Calculated properties

formula & space group & method & volume [Å³ per atom] \\
\hline
monoclinic Y2Sc6Hf3S9 & Cm, #8 & r2SCAN meta-GGA & 20.3 \\
triclinic Cu2(HCO3)(NO3)3 & P-1, #2 & r2SCAN+U+rVV10 & 10.8 \\